crystal & space group & case & functional & remark & result \\
\hline
CaRh3SnGe & P-6m2 & - & GGA-PBEsol & - & formation energy from the elements -0.61 eV/atom \\
LaPdGe$_{2}$Si & I4mm & ε$_{biax}$ = +2% in the (100) plane & MACE-MPA-0 (machine-learned potential) & without LO-TO splitting & highest phonon wavenumber at q = 0 (without LO–TO splitting) 291 cm^-1 \\